First-principles data

At the mBEEF level, Ba2PdSe (R-3m, rhombohedral) shows an electron band mass of 0.36 m₀. At the r2SCAN+rVV10 level, a sheet of Hf2PtS3Se3 (Cm) (1 layer) (remark: doubtful) shows an electron band mass of 0.99 m₀. According to optB88-vdW, Cu3Al2InSe6 (C2, monoclinic) has an electron band mass of 0.15 m₀. According to r2SCAN+rVV10, a freestanding sheet of CoCl3 (C2/m, monoclinic) (3 layers) (remark: doubtful) has an electron band mass of 4.02 m₀. According to rVV10, HfPt3S8 (C2/m, monoclinic) (remark: doubtful: differences from other cells or methods may come from unequal k-meshes, smearings or other settings) has an electron band mass of 0.35 m₀. According to PBEsol, HfTiSiGeO8 (Imm2, orthorhombic) has an electron band mass of 0.85 m₀. At the WC level, InAlS2 (P-1) (remark: doubtful: the gap is so narrow that the bands may be inverted) shows an electron band mass of 0.19 m₀. At the SOGGA level, La2YGa3N6 (C2, monoclinic) shows an electron band mass of 0.73 m₀. At the r²SCAN level, MgCd2Zn2S5 (Cm, monoclinic) shows an electron band mass of 0.20 m₀. At the HSE06+D3 level, LiH2N (C2/c, monoclinic) shows an electron band mass of 0.56 m₀. At the WC level, CaZnO2 (Pmmn, orthorhombic) shows an electron band mass of 0.31 m₀. At the HSE06 level, SiGe3C4 (Amm2, orthorhombic) (remark: doubtful) shows an electron band mass of 0.35 m₀.